Simulation summary

[LAK on r2SCAN geometries] amorphous InGaZnO4 (a-InGaZnO4), Ga atom (neighbours O at 1.83, 1.85 and 1.89 Å; nearest metal Ga at 3.10 Å; 2.04 Å from the defect) with the most spin in its sphere at an O vacancy (charge +1; the missing O was bonded to 1 In and 3 Ga; nearest metals Ga at 2.0 Å, Ga at 2.3 Å, Ga at 2.4 Å, In at 2.5 Å and Ga at 3.7 Å) (remark: a learned potential made the glass; it may ionize in a larger cell; this form is never the stable one in HSE06): net s spin on the atom (in its PAW sphere) = 0.125 electrons, net p spin on the atom (in its PAW sphere) = 0.101 electrons, net d spin on the atom (in its PAW sphere) = 0.002 electrons